Simulation summary

Q: What does r²SCAN molecular dynamics give for one impact of a neutral 50 eV Ar atom on restructured amorphous Si3N4 with fluorine and NH (incident at 30° from the normal, on a line that passes 0.63 Å from N 1.0 Å below the top and 1.27 Å from H 0.8 Å below the top, slab at 0 K, depths below the host's highest atom, negative above it) (remark: one trajectory, not a mean; a learned potential made the glass)?
A: The slab kinetic energy at 186.8 fs is 10.95 eV and the slab kinetic energy at 307.2 fs is 8.49 eV.